Computed values

[HISS] Hf₆Fe₅Ni (space group No. 71), (001) surface, slab thickness = 6.6 Å (remark: doubtful: it includes the strain energy of another functional's geometry): surface formation energy = 1.64 J m-2
[vdW-DF] wurtzite MgSe (space group P63mc), Zr substituting for Mg, 1 in 36: calculated maximum bandgap in the neighbourhood of the Fermi energy = 2.943 eV, calculated highest occupied to lowest unoccupied eigenvalue gap = 0.019 eV; vs experiment: undoped MgSe (zinc blende, F-43m): band gap 4.05 eV (300 K)
[HSE06 hybrid DFT] Ba2CaPbSe4 (space group P2/m): ΔHf = -1.83 eV/atom
[EV93] Ni₄InAuZn₂ (space group No. 65): electronic DOS in a window of about ±0.4 eV centered on the Fermi energy = 0.507 states/eV per atom
[r2SCAN meta-GGA] Y₂Cr₂CSi₂ (space group No. 12): electronic DOS in a window of about ±0.4 eV centered on the Fermi energy = 0.456 states/eV per atom
[HSE06 hybrid DFT] CaLa₂CrO₆ (space group No. 148): maximum atom-resolved spin moment = 1.973 Bohr magnetons
[DD-r2SCANH] Al₅P₄Sb (space group No. 82), neutral Al_{Sb} defect, 40 atoms/cell: calculated maximum bandgap in the neighbourhood of the Fermi energy = 1.081 eV, calculated highest occupied to lowest unoccupied eigenvalue gap = 1.081 eV, total spin moment per cell = 2 Bohr magnetons, maximum atom-resolved spin moment = 0.377 Bohr magnetons
[DFT (PBEsol)] PbSn₂Te₃ (space group No. 71), (100) surface, slab thickness = 11.2 Å (remark: doubtful): work function φ = 4.31 eV
[DFT (PBEsol)] Rb₂NaP (space group No. 194): ΔHf = -0.24 eV/atom
[r2SCAN meta-GGA] Ni₈N (space group No. 225), Co_{Ni} defect (13-fold site), 1 out of 32: ΔE_sub = 0.01 eV
[r2SCAN meta-GGA] Ti₂Rh₃ (space group No. 139), (001) surface, slab thickness = 7.5 Å: electronic DOS in a window of about ±0.2 eV centered on the Fermi energy = 0.965 states/eV per atom
[HSE06 hybrid DFT] Ba4BiSe2 (space group I41/amd), Y substituting for Ba, 1 in 16: electronic DOS in a window of about ±0.4 eV centered on the Fermi energy = 0.569 states/eV per atom
[DFT (PBEsol)] WFeCo2 (space group P4/mmm), Ru substituting for Fe, 1 in 8 (remark: doubtful: the cells may be in different spin or electronic states, so their differences needn't come from the stated change): ΔE_sub = 0.19 eV
[r2SCAN meta-GGA] Sn2Ge3C (space group P3m1), B substituting for C, 1 in 4: electronic DOS in a window of about ±0.4 eV centered on the Fermi energy = 0.115 states/eV per atom
[DFT (PBEsol)] Co₆HfZr₂Si₆ (space group No. 139), Bi_{Si} defect (site 1 of 3), x_Bi = 16.7%: electronic DOS in a window of about ±0.4 eV centered on the Fermi energy = 0.679 states/eV per atom
[HISS] MnTiF₆ (space group No. 225), (001) surface, slab thickness = 4.0 Å: total magnetic moment per atom = 0.62 μB/atom